Calculated properties

Hg2ZnS3 in Cmc21; Boltzmann equation in r²SCAN; share of the lattice thermal conductivity that is tunnelling between modes at 300 K by the Boltzmann equation in r2SCAN: 15.14 %; ratio of the best direction's lattice thermal conductivity to the worst's at 300 K by the Boltzmann equation in r2SCAN: 1.60; lattice thermal conductivity in its worst direction at 300 K by the Boltzmann equation in r2SCAN: 0.63 W/(m K); mean width of the phonons, as a share of their frequency, at 300 K by the Boltzmann equation in r2SCAN: 4.73 %; mean lattice thermal conductivity at 300 K by the Boltzmann equation in r2SCAN: 0.77 W/(m K)
monoclinic O11 U2 V2 in P21/c, No. 14; Boltzmann equation in r²SCAN; share of the lattice thermal conductivity that is tunnelling between modes at 300 K by the Boltzmann equation in r2SCAN: 31.79 %; ratio of the best direction's lattice thermal conductivity to the worst's at 300 K by the Boltzmann equation in r2SCAN: 2.05; lattice thermal conductivity in its worst direction at 300 K by the Boltzmann equation in r2SCAN: 0.82 W/(m K); mean width of the phonons, as a share of their frequency, at 300 K by the Boltzmann equation in r2SCAN: 5.97 %; mean lattice thermal conductivity at 300 K by the Boltzmann equation in r2SCAN: 1.35 W/(m K)
ZnAl2O4 spinel; Boltzmann equation in r²SCAN; share of the lattice thermal conductivity that is tunnelling between modes at 300 K by the Boltzmann equation in r2SCAN: 3.00 %; ratio of the best direction's lattice thermal conductivity to the worst's at 300 K by the Boltzmann equation in r2SCAN: 1.00; lattice thermal conductivity in its worst direction at 300 K by the Boltzmann equation in r2SCAN: 29.16 W/(m K); mean width of the phonons, as a share of their frequency, at 300 K by the Boltzmann equation in r2SCAN: 0.80 %; mean lattice thermal conductivity at 300 K by the Boltzmann equation in r2SCAN: 29.16 W/(m K); mean lattice thermal conductivity in r2SCAN at 300 K in grains of 20 nm: 8.6 W/(m K); vs lab value: thermal conductivity 27.3 W/(m K) (ceramic, 97.0% dense, xenon flash)
orthorhombic P2 Rb2 Sn1 in Ibam, No. 72; Boltzmann equation in r²SCAN+rVV10; share of the lattice thermal conductivity that is tunnelling between modes at 300 K by the Boltzmann equation in r2SCAN: 11.37 %; ratio of the best direction's lattice thermal conductivity to the worst's at 300 K by the Boltzmann equation in r2SCAN: 2.82; lattice thermal conductivity in its worst direction at 300 K by the Boltzmann equation in r2SCAN: 0.59 W/(m K); mean width of the phonons, as a share of their frequency, at 300 K by the Boltzmann equation in r2SCAN: 3.88 %; mean lattice thermal conductivity at 300 K by the Boltzmann equation in r2SCAN: 1.03 W/(m K)
rhombohedral Ca1 N2 Zr1 in R-3m, No. 166; Boltzmann equation in r²SCAN; share of the lattice thermal conductivity that is tunnelling between modes at 300 K by the Boltzmann equation in r2SCAN: 2.05 %; ratio of the best direction's lattice thermal conductivity to the worst's at 300 K by the Boltzmann equation in r2SCAN: 1.70; lattice thermal conductivity in its worst direction at 300 K by the Boltzmann equation in r2SCAN: 8.64 W/(m K); mean width of the phonons, as a share of their frequency, in r2SCAN at 300 K: 2.2 %; mean lattice thermal conductivity in r2SCAN at 300 K: 12.69 W/(m K)
half-Heusler YPtSb; Boltzmann equation in r²SCAN; share of the lattice thermal conductivity that is tunnelling between modes at 300 K by the Boltzmann equation in r2SCAN: 1.14 %; ratio of the best direction's lattice thermal conductivity to the worst's at 300 K by the Boltzmann equation in r2SCAN: 1.00; lattice thermal conductivity in its worst direction at 300 K by the Boltzmann equation in r2SCAN: 4.18 W/(m K); mean width of the phonons, as a share of their frequency, at 300 K by the Boltzmann equation in r2SCAN: 1.27 %; mean lattice thermal conductivity in r2SCAN at 300 K: 4.18 W/(m K)
tetragonal Ag1 Al3 As2 Te2 in P-4m2, No. 115; Boltzmann equation in r²SCAN; share of the lattice thermal conductivity that is tunnelling between modes at 300 K by the Boltzmann equation in r2SCAN: 3.00 %; ratio of the best direction's lattice thermal conductivity to the worst's at 300 K by the Boltzmann equation in r2SCAN: 3.16; lattice thermal conductivity in its worst direction at 300 K by the Boltzmann equation in r2SCAN: 1.21 W/(m K); mean width of the phonons, as a share of their frequency, at 300 K by the Boltzmann equation in r2SCAN: 1.90 %; mean lattice thermal conductivity at 300 K by the Boltzmann equation in r2SCAN: 2.95 W/(m K); mean lattice thermal conductivity in r2SCAN at 300 K in grains of 20 nm: 1.5 W/(m K)
langasite-type La3Ga5HfO14; Boltzmann equation in r²SCAN; share of the lattice thermal conductivity that is tunnelling between modes at 300 K by the Boltzmann equation in r2SCAN: 38.63 %; ratio of the best direction's lattice thermal conductivity to the worst's at 300 K by the Boltzmann equation in r2SCAN: 1.41; lattice thermal conductivity in its worst direction at 300 K by the Boltzmann equation in r2SCAN: 1.22 W/(m K); mean width of the phonons, as a share of their frequency, at 300 K by the Boltzmann equation in r2SCAN: 3.68 %; mean lattice thermal conductivity in r2SCAN at 300 K: 1.39 W/(m K)
SmMoO4Cl in C2/m; Boltzmann equation in r²SCAN; share of the lattice thermal conductivity that is tunnelling between modes at 300 K by the Boltzmann equation in r2SCAN: 15.89 %; mean width of the phonons, as a share of their frequency, at 300 K by the Boltzmann equation in r2SCAN: 4.41 %; mean lattice thermal conductivity in r2SCAN at 300 K: 1.92 W/(m K)
tetragonal ordered MgSn0.5Si0.5P2 in I-4, No. 82; Boltzmann equation in r²SCAN; share of the lattice thermal conductivity that is tunnelling between modes at 300 K by the Boltzmann equation in r2SCAN: 1.00 %; ratio of the best direction's lattice thermal conductivity to the worst's at 300 K by the Boltzmann equation in r2SCAN: 1.03; lattice thermal conductivity in its worst direction at 300 K by the Boltzmann equation in r2SCAN: 16.59 W/(m K); mean width of the phonons, as a share of their frequency, at 300 K by the Boltzmann equation in r2SCAN: 0.60 %; mean lattice thermal conductivity at 300 K by the Boltzmann equation in r2SCAN: 16.90 W/(m K)
monoclinic Na3 O4 Sb1 in P2/c, No. 13; Boltzmann equation in r²SCAN+rVV10; share of the lattice thermal conductivity that is tunnelling between modes at 300 K by the Boltzmann equation in r2SCAN: 9.36 %; ratio of the best direction's lattice thermal conductivity to the worst's at 300 K by the Boltzmann equation in r2SCAN: 1.56; lattice thermal conductivity in its worst direction at 300 K by the Boltzmann equation in r2SCAN: 3.05 W/(m K); mean width of the phonons, as a share of their frequency, at 300 K by the Boltzmann equation in r2SCAN: 2.39 %; mean lattice thermal conductivity in r2SCAN with dispersion forces at 300 K: 3.9 W/(m K)
AgAlP2Se6 in C2; Boltzmann equation in r²SCAN+rVV10; share of the lattice thermal conductivity that is tunnelling between modes at 300 K by the Boltzmann equation in r2SCAN: 19.36 %; ratio of the best direction's lattice thermal conductivity to the worst's at 300 K by the Boltzmann equation in r2SCAN: 2.54; lattice thermal conductivity in r2SCAN with dispersion forces at 300 K in the worst direction: 0.418 W/(m K); mean width of the phonons, as a share of their frequency, in r2SCAN with dispersion forces at 300 K: 6.4 %; mean lattice thermal conductivity at 300 K by the Boltzmann equation in r2SCAN: 0.82 W/(m K)
trigonal Dy1 Li3 P2 in P-3m1, No. 164; Boltzmann equation in r²SCAN; share of the lattice thermal conductivity that is tunnelling between modes at 300 K by the Boltzmann equation in r2SCAN: 6.69 %; ratio of the best direction's lattice thermal conductivity to the worst's at 300 K by the Boltzmann equation in r2SCAN: 1.28; lattice thermal conductivity in its worst direction at 300 K by the Boltzmann equation in r2SCAN: 3.58 W/(m K); mean width of the phonons, as a share of their frequency, at 300 K by the Boltzmann equation in r2SCAN: 2.47 %; mean lattice thermal conductivity in r2SCAN at 300 K: 4.25 W/(m K)
monoclinic Cd1 Cu2 S2 Se2 Sn1 in C2, No. 5; Boltzmann equation in r²SCAN; share of the lattice thermal conductivity that is tunnelling between modes at 300 K by the Boltzmann equation in r2SCAN: 2.15 %; ratio of the best direction's lattice thermal conductivity to the worst's at 300 K by the Boltzmann equation in r2SCAN: 1.16; lattice thermal conductivity in its worst direction at 300 K by the Boltzmann equation in r2SCAN: 3.96 W/(m K); mean width of the phonons, as a share of their frequency, at 300 K by the Boltzmann equation in r2SCAN: 3.58 %; mean lattice thermal conductivity in r2SCAN at 300 K: 4.26 W/(m K)
rock-salt YN; Boltzmann equation in r²SCAN; share of the lattice thermal conductivity that is tunnelling between modes at 300 K by the Boltzmann equation in r2SCAN: 0.74 %; ratio of the best direction's lattice thermal conductivity to the worst's at 300 K by the Boltzmann equation in r2SCAN: 1.00; lattice thermal conductivity in its worst direction at 300 K by the Boltzmann equation in r2SCAN: 21.22 W/(m K); mean width of the phonons, as a share of their frequency, at 300 K by the Boltzmann equation in r2SCAN: 1.77 %; mean lattice thermal conductivity at 300 K by the Boltzmann equation in r2SCAN: 21.22 W/(m K)
Ag2HgO2 in P43212; Boltzmann equation in r²SCAN; share of the lattice thermal conductivity that is tunnelling between modes at 300 K by the Boltzmann equation in r2SCAN: 15.61 %; ratio of the best direction's lattice thermal conductivity to the worst's at 300 K by the Boltzmann equation in r2SCAN: 1.98; lattice thermal conductivity in its worst direction at 300 K by the Boltzmann equation in r2SCAN: 1.23 W/(m K); mean width of the phonons, as a share of their frequency, at 300 K by the Boltzmann equation in r2SCAN: 2.38 %; mean lattice thermal conductivity in r2SCAN at 300 K: 1.63 W/(m K)
tetragonal Ag2 Si1 Te4 Zn1 in I-42m, No. 121; Boltzmann equation in r²SCAN+rVV10; share of the lattice thermal conductivity that is tunnelling between modes at 300 K by the Boltzmann equation in r2SCAN: 8.78 %; ratio of the best direction's lattice thermal conductivity to the worst's at 300 K by the Boltzmann equation in r2SCAN: 1.51; lattice thermal conductivity in its worst direction at 300 K by the Boltzmann equation in r2SCAN: 0.91 W/(m K); mean width of the phonons, as a share of their frequency, at 300 K by the Boltzmann equation in r2SCAN: 4.06 %; mean lattice thermal conductivity at 300 K by the Boltzmann equation in r2SCAN: 1.22 W/(m K)
orthorhombic Mg1 O5 Sn2 in Cmcm, No. 63; Boltzmann equation in r²SCAN; share of the lattice thermal conductivity that is tunnelling between modes at 300 K by the Boltzmann equation in r2SCAN: 3.11 %; ratio of the best direction's lattice thermal conductivity to the worst's at 300 K by the Boltzmann equation in r2SCAN: 1.15; lattice thermal conductivity in its worst direction at 300 K by the Boltzmann equation in r2SCAN: 10.28 W/(m K); mean width of the phonons, as a share of their frequency, at 300 K by the Boltzmann equation in r2SCAN: 2.28 %; mean lattice thermal conductivity at 300 K by the Boltzmann equation in r2SCAN: 11.18 W/(m K); mean lattice thermal conductivity in r2SCAN at 300 K in grains of 20 nm: 3.37 W/(m K)
rhombohedral ordered Mg0.8Zn0.2Se in R3m, No. 160; Boltzmann equation in r²SCAN+rVV10; share of the lattice thermal conductivity that is tunnelling between modes at 300 K by the Boltzmann equation in r2SCAN: 0.98 %; ratio of the best direction's lattice thermal conductivity to the worst's at 300 K by the Boltzmann equation in r2SCAN: 1.39; lattice thermal conductivity in its worst direction at 300 K by the Boltzmann equation in r2SCAN: 10.80 W/(m K); mean width of the phonons, as a share of their frequency, at 300 K by the Boltzmann equation in r2SCAN: 0.75 %; mean lattice thermal conductivity in r2SCAN with dispersion forces at 300 K: 13.62 W/(m K)
trigonal ordered Mg0.5Cd0.5Se0.5S0.5 in P3m1, No. 156; Boltzmann equation in r²SCAN+rVV10; share of the lattice thermal conductivity that is tunnelling between modes at 300 K by the Boltzmann equation in r2SCAN: 0.71 %; ratio of the best direction's lattice thermal conductivity to the worst's at 300 K by the Boltzmann equation in r2SCAN: 1.45; lattice thermal conductivity in its worst direction at 300 K by the Boltzmann equation in r2SCAN: 6.96 W/(m K); mean width of the phonons, as a share of their frequency, at 300 K by the Boltzmann equation in r2SCAN: 1.49 %; mean lattice thermal conductivity in r2SCAN with dispersion forces at 300 K: 9.04 W/(m K)
tetragonal Ga2 Mg1 N4 Si1 in I-42m, No. 121; Boltzmann equation in r²SCAN; share of the lattice thermal conductivity that is tunnelling between modes at 300 K by the Boltzmann equation in r2SCAN: 0.16 %; ratio of the best direction's lattice thermal conductivity to the worst's at 300 K by the Boltzmann equation in r2SCAN: 1.10; lattice thermal conductivity in its worst direction at 300 K by the Boltzmann equation in r2SCAN: 80.96 W/(m K); mean width of the phonons, as a share of their frequency, at 300 K by the Boltzmann equation in r2SCAN: 0.37 %; mean lattice thermal conductivity at 300 K by the Boltzmann equation in r2SCAN: 86.31 W/(m K); mean lattice thermal conductivity in r2SCAN at 300 K in grains of 20 nm: 11.36 W/(m K)
rhombohedral O12 Sc6 Te1 in R-3, No. 148; Boltzmann equation in r²SCAN; share of the lattice thermal conductivity that is tunnelling between modes at 300 K by the Boltzmann equation in r2SCAN: 9.00 %; ratio of the best direction's lattice thermal conductivity to the worst's at 300 K by the Boltzmann equation in r2SCAN: 1.28; lattice thermal conductivity in its worst direction at 300 K by the Boltzmann equation in r2SCAN: 7.24 W/(m K); mean width of the phonons, as a share of their frequency, at 300 K by the Boltzmann equation in r2SCAN: 1.80 %; mean lattice thermal conductivity in r2SCAN at 300 K: 7.92 W/(m K)
3R-AgScO2; Boltzmann equation in r²SCAN; share of the lattice thermal conductivity that is tunnelling between modes at 300 K by the Boltzmann equation in r2SCAN: 0.75 %; ratio of the best direction's lattice thermal conductivity to the worst's at 300 K by the Boltzmann equation in r2SCAN: 1.39; lattice thermal conductivity in its worst direction at 300 K by the Boltzmann equation in r2SCAN: 21.11 W/(m K); mean width of the phonons, as a share of their frequency, at 300 K by the Boltzmann equation in r2SCAN: 3.47 %; mean lattice thermal conductivity in r2SCAN at 300 K: 23.9 W/(m K)
orthorhombic Al1 Na1 O2 in Pna21, No. 33; Boltzmann equation in r²SCAN; share of the lattice thermal conductivity that is tunnelling between modes at 300 K by the Boltzmann equation in r2SCAN: 6.00 %; ratio of the best direction's lattice thermal conductivity to the worst's at 300 K by the Boltzmann equation in r2SCAN: 1.43; lattice thermal conductivity in its worst direction at 300 K by the Boltzmann equation in r2SCAN: 7.52 W/(m K); mean width of the phonons, as a share of their frequency, at 300 K by the Boltzmann equation in r2SCAN: 1.80 %; mean lattice thermal conductivity in r2SCAN at 300 K: 9 W/(m K)